DFT results

- the reaction CH3CCHC(CH2)O* + O* → CH3CCHC(CH)O* + OH* on Mo(321): rev-vdW-DF2 dTS(C-H), breaking bond 1.54 Å, forming H-O bond distance at the TS 1.27 Å, transition-state imaginary-mode wavenumber with immobile slab atoms, sign dropped 1490 cm⁻¹, transition-state net Bader charge of the adsorbate -2.85 e, ZPE correction to the forward barrier -0.17 eV